CGe3Si4 in P-43m, #215, +3% uniaxial strain along [111] by DFT (LDA) => electronic DOS in a window of about ±0.2 eV centered on the Fermi energy 0.074 states/eV per atom
BaNbO6SrZr in Pmmm, #47 by DFT-PBE => electronic DOS in a window of about ±0.2 eV centered on the Fermi energy 0.238 states/eV per atom